Computed values

Within r2SCAN, C_i point defect near the SiO2-on-Si3N4 interface (1.3 Å into the amorphous SiO2 from interface 2, bonded to 1 N + 1 O + 1 Si at charge +2, bonded to 1 O + 2 Si at charge -2) (remark: one site in one model; the defect moves or rebonds away from this site; the same calculation in HSE06 missed its lab check) is found to have an Et − Ev (0/-1), a-Si3N4 of 1.86 eV.